Computed values

compound	space group	case	method	remark	calculated bandgap energy [eV]
trigonal MgCd<sub>2</sub>S<sub>3</sub>	P3m1	under biaxial strain of +1.2% in the (0001) plane	HSE06@PBE	-	2.53
trigonal Mg<sub>2</sub>SrN<sub>2</sub>	P-3m1	under biaxial strain of -1.2% in the (0001) plane	LDA	-	1.72
rhombohedral ordered Sn<sub>0.25</sub>Ge<sub>0.75</sub>Te	R-3m	under biaxial strain of +2.4% in the (10-10) plane	GGA-PBE	doubtful: the gap is so narrow that the bands may be crossed or inverted	0.13
monoclinic Mo<sub>2</sub>NbTi	P2/m	-	LDA	-	0.00
SnSi5Ge6	P3m1	+3% biaxial strain in the (0001) plane	GFN1-xTB (tight binding)	-	0.00
tetragonal Ni<sub>3</sub>Pt<sub>2</sub>Co<sub>3</sub>	P-4m2	under biaxial strain of +2% in the (001) plane	GGA-PBEsol	-	0.00
PbSe	-	sheet, +4.8% biaxial strain in its plane	GGA-PBE	-	1.45
trigonal AlB<sub>2</sub>As<sub>3</sub>	P3m1	(0001) biaxial strain, ε<sub>∥</sub> = +1.6%, ε<sub>⊥</sub> = 0	LDA	-	0.00